We ran r2SCAN on Zr10In3Sb3 (space group No. 189) and found that its volume is 23 Å³ per atom. We ran r2SCAN on Tl2PaTaO6 (space group No. 225) and found that its r2SCAN gap without the coupling is 2.11 eV. When Ca3LaMg8 (space group No. 160) is calculated with r2SCAN, the theoretical band gap is 0.0 eV. We ran r2SCAN on CoHf3S6 (space group No. 148) and found that its field gradient Vzz (Co) is 1.36 ×10²¹ V/m², its field gradient's asymmetry (Co) is 0.00, its quadrupole coupling size (Co) is 13.8 MHz, its highest NQR line (Co) is 2.95 MHz, its field gradient Vzz (S) is 2.90 ×10²¹ V/m² and its field gradient's asymmetry (S) is 0.39. We ran r2SCAN on Ba2Ru4Ge3As (space group No. 38) and found that its interband ε2 (0.5 eV) is 21, its interband ε2 (0.75 eV) is 17, its interband ε2 (1 eV) is 14, its interband ε2 (1.25 eV) is 15, its interband ε2 (1.5 eV) is 16 and its interband ε2 (2 eV) is 12. When Na6PoO5 (space group No. 107) is calculated with r2SCAN, the hole mass (in the ab plane) is 1.5 m_e and the hole mass (along c) is 2.1 m_e. When Tm3Pt4 (space group No. 148) is calculated with r2SCAN, the colour CIELAB (L*) is 79, the colour CIELAB (a*) is -2, the colour CIELAB (b*) is 5 and the colour CIELAB (C*) is 6. When Hf2S3 (space group No. 9) is calculated with r2SCAN, the elastic constant (C46) is 0.1 GPa. We ran r2SCAN+rVV10 on C4H12Cl4FeN (space group No. 28) and found that its mean Bader basin volume (N) is 7.3 Å³, its mean Bader basin volume (H) is 6.4 Å³, its mean Bader basin volume (Fe) is 11.1 Å³, its mean Bader basin volume (C) is 9.4 Å³ and its mean Bader basin volume (Cl) is 33.7 Å³. We ran r2SCAN on HoZn (space group No. 221) and found that its unscreened plasma energy of free electrons is 4.47 eV, its lowest plasmon is 13.09 eV, its sunlight absorbed by an opaque piece is 47 %, its daylight through a 10 nm film is 25 % and its mean interband ε2 from 800 to 2500 nm is 16. When BaMgAl2Si (space group Imm2) is calculated with r2SCAN, the bulk modulus is 53 GPa. When C15H10Cl2O (space group No. 2) is calculated with r2SCAN+rVV10, the electron mass (at 13° from b) is 2.0 m_e, the electron mass (at 16° from a) is 13 m_e and the electron mass (at 12° from the normal to the ab plane) is 33 m_e. We ran r2SCAN on MnCo5Ga4 (space group No. 123) and found that its reflectance (450 nm) is 44 %, its reflectance (550 nm) is 46 %, its reflectance (633 nm) is 47 % and its reflectance (650 nm) is 48 %. When Fr2TlBiCl6 (space group P21/c) is calculated with r2SCAN+rVV10, the nearest neighbours (Bi–Cl) is 2.71 Å, the nearest neighbours (Tl–Cl) is 3.05 Å and the nearest neighbours (Fr–Cl) is 3.56 Å. When Cs2N2F (space group C2/m) is calculated with r2SCAN+rVV10, the elastic constant (C44) is 17.5 GPa, the elastic constant (C55) is 20.2 GPa, the elastic constant (C66) is 9.3 GPa, the elastic constant (C15) is -8.8 GPa, the elastic constant (C25) is 9.9 GPa and the elastic constant (C35) is -0.5 GPa. We ran r2SCAN+rVV10 on CH8GaN (space group No. 15) and found that its electrons per atom (filled shells, N 2p) is 4.1, its band centre from the valence band top (filled shells, N 2p) is -5.20 eV, its electrons per atom (filled shells, H 1s) is 0.8, its band centre from the valence band top (filled shells, H 1s) is -3.28 eV, its electrons per atom (filled shells, Ga 4s) is 0.9 and its band centre from the valence band top (filled shells, Ga 4s) is -5.14 eV. We ran r2SCAN+rVV10 on C11H17CoNO7S2 (space group C2/c) and found that its magnetisation is 0.091 T. We ran r2SCAN on KGdP2O7 (space group No. 5) and found that its mean spins with what they induce (Gd) is 7 μB. When SrLaNi4 (space group F-43m) is calculated with r2SCAN, the mean Bader charge (Sr) is 1.15 e, the mean Bader charge (La) is 1.16 e and the mean Bader charge (Ni) is -0.58 e. We ran r2SCAN on Hf8C3P2N3 (space group No. 164) and found that its mean Bader charge (Hf) is 1.95 e, its mean Bader charge (C) is -2.13 e, its mean Bader charge (P) is -1.60 e and its mean Bader charge (N) is -2.01 e. We ran r2SCAN+rVV10 on C4H8CdO6 (space group No. 14) and found that its electrons per atom (filled shells, O 2p) is 4.9 and its band centre from the valence band top (filled shells, O 2p) is -3.17 eV. When Cu2ZnO4 (space group I41/amd) is calculated with r2SCAN + spin-orbit coupling, the r2SCAN gap with the coupling is 0.66 eV. We ran r2SCAN+rVV10 on BaNiGa (space group No. 12) and found that its reflectance (450 nm) is 43 %, its reflectance (550 nm) is 47 %, its reflectance (633 nm) is 51 % and its reflectance (650 nm) is 52 %. When TaRu2Zn (space group No. 123) is calculated with r2SCAN, the plasma frequency is 4.64 eV, the rms Fermi velocity is 4.88 ×10⁵ m/s, the resistivity times mean free path is 12.3 ×10⁻¹⁶ Ω m², the lowest plasma frequency is 3.46 eV, the highest plasma frequency is 5.13 eV and the resistivity times mean free path along best axis is 10.6 ×10⁻¹⁶ Ω m². We ran r2SCAN+rVV10 on Cs2NpI2Br4 (space group No. 139) and found that its electron mass (in the ab plane) is 6.9 m_e and its electron mass (along c) is 3.2 m_e. When Y3ScRu4 (space group No. 123) is calculated with r2SCAN, the absorption of a small sphere in water (400 to 700 nm) is 18 μm²/μm³ and the absorption of a small sphere in water (700 to 1350 nm) is 8.7 μm²/μm³. We ran r2SCAN + spin-orbit coupling on Ba2CrF6 (space group No. 64) and found that its magnetic anisotropy constant is 0.26 MJ/m³, its magnetic anisotropy energy is 0.23 meV per magnetic atom, its magnetic anisotropy field is 2.0 T, its magnetic hardness parameter is 1.74, its bound on the energy product is 22 kJ/m³ and its spin magnetisation is 0.33 T. We ran r2SCAN+rVV10 on C12H8CdN2O5 (space group No. 2) and found that its shear modulus is 12.7 GPa, its Young's modulus is 33.6 GPa, its Poisson ratio is 0.33, its density is 2.27 g/cm³, its hydrostatic bulk modulus is 27.0 GPa and its universal anisotropy index is 9.1. We ran r2SCAN+rVV10 on HSCl7 (space group No. 2) and found that its formation energy is -0.4 eV per atom. When Ca(AsF6)(BF4) (space group No. 62) is calculated with r2SCAN, the electron density of states mass is 1.3 m_e, the effective density of conduction states at 300 K is 3.5e+19 per cm³, the distance to the next conduction band is 0.23 eV, the hole mass is 20 m_e, the hole density of states mass is 11 m_e and the effective density of valence states at 300 K is 9.4e+20 per cm³. We ran r2SCAN on MgPd4Al3 (space group No. 123) and found that its formation energy is -0.9 eV per atom. We ran r2SCAN on Sr2MgMoN4 (space group Pmmn) and found that its energy above hull is 40 meV/atom, its cohesive energy is 4.80 eV/atom and its density is 4.52 g/cm³.